Simulation summary

Task: estimate the DFT (r2SCAN) result for a regular Si-N bond near the interface of nitrided SiO2 on 4H-SiC(11-20) (0.8 Å into the 4H-SiC from interface 1, total charge 0, reaction: among the atoms of Si-N + HF, a step that breaks F-H and forms Si-F and N-H) (remark: one path at one site in one model; a more direct path may be much lower; not checked against measurements).
Answer: energy of the transition state relative to the neutral site alone and HF in the gas 1.49 eV

Task: estimate the HSE06-D3(BJ)//r2SCAN+rVV10 result for the reaction Mg(NMe2)* + Cl* → Mg vacancy + MgCl(NMe2)(g) at a top Mg atom (originally bonded to 5 Cl) on MgCl2(10-14) (1.56 nm² cell) (remark: not checked against measurements).
Answer: desorption energy of the etch product 3.96 eV

Q: What does r2SCAN+rVV10 give for the reaction C=C + HF → C(F)-CH of one molecule with one C=C bond in hydrogenated amorphous carbon (a-C:H, 36 at.% H, C96H54 cell) (at one 1.32 Å bond picked as typical, with the attacked C bonded to 3 C, and the double bond's other C to 3 C at angles of 116° and 126° to the bond) (remark: barely checked against measurements; the glass is a bond-switching model; probably about 0.2 eV too low, to judge by coupled cluster on molecules)?
A: The transition-state energy (relative to the free gas and the empty glass) is 1.76 eV and the activation barrier (from the molecule's lowest state beside the bond) is 2.32 eV.

Q: What does rev-vdW-DF2 give for a 4-atom nickel nucleus on the surface of monolayer WS2 (before reaction with the surface) (remark: the same calculation in r2SCAN+rVV10 missed its lab check)?
A: The energy of the heaped or upright form less the flat-lying form is 0.24 eV.